We ran PBEsol on Y solute at the Σ19 (116)/[11̄0] symmetrical tilt grain boundary of bcc Mo (1 solute atom per 0.61 nm²) (remark: the same calculation in r2SCAN missed its lab check) and found that its E_seg,min (from a bulk Mo substitutional site, negative if bound) is -2.64 eV. When Ar segregated to the coincidence interface between Mo(110) and TiN(001) (solute occupying an Mo site 2.5 Å from the interface plane, one per 0.84 nm², surface cells matched 12:10, rotated by 26.2°, TiN strained -1.9% and -4.1%) is calculated with r2SCAN (remark: not checked against measurements; an idealized interface, with no sites tried inside the TiN), the energy of the segregated solute minus that of the solute on a substitutional site in bulk Mo is -2.39 eV. We ran r2SCAN on Hf at the Mo(110)/bcc Ta(110) coincidence interface (most open Mo site substituted, 1 solute/0.63 nm², supercell of 9:8 surface cells, relative rotation 19.5°, strain in Ta 1.1% and 1.1%) (remark: not checked against measurements; an idealized interface, with no sites tried inside the Ta; an atom of the conductor has entered the other material) and found that its energy of the segregated solute minus that of the solute on a substitutional site in bulk Mo is 1.02 eV. We ran RPBE on Ni-segregated Mo(110)/wz-AlN(0001̄) coincidence interface, N-terminated (one impurity atom per 0.84 nm², near-coincidence match of 6:5 surface cells, in-plane rotation 19.5°, misfit accommodated by straining AlN 1.4% and -0.6%) (remark: not checked against measurements; an idealized interface, with no sites tried inside the AlN) and found that its E_seg,min (from a bulk Mo substitutional site, negative if bound) is -0.96 eV. We ran RPBE+D4 on interfacial P in the Mo(110)/two-layer graphene coincidence supercell (solute density one per 1.12 nm², 16:22 coincidence cell, 6.2° rotation, graphene strained by -0.1% and -2.6%) (remark: not checked against measurements; an idealized interface, with no sites tried inside the graphene; its dispersion energy is unsure; its electronic state is unsure) and found that its E_seg,min (from a bulk Mo substitutional site, negative if bound) is -1.65 eV.